Crystal; Case; Theory; Remark; Energetically favoured charge state with E_F at the top of the GaN valence band [e]; Charge state with the lowest formation energy for E_F at the CBM of GaN [e]
V_N–2F complex near the interface of Si3N4 on the polar GaN faces; Ga-face GaN(0001)/Si3N4, interface no. 1, 1.4 Å on the GaN side; TASK; "one site in one model; shallow levels aren't counted; the defect moves or rebonds away from this site; a charge that is stable in HSE06 wasn't tried in r2SCAN"; 1; -1
Ga-site vacancy with 2 H atoms added, near the interface of Al2SiO5 on (0001) GaN; Ga-face GaN(0001)/Al2SiO5, interface no. 1, 3.5 Å on the GaN side; HISS; "one site in one model; shallow levels aren't counted; includes a wider rearrangement of the stack"; 5; -1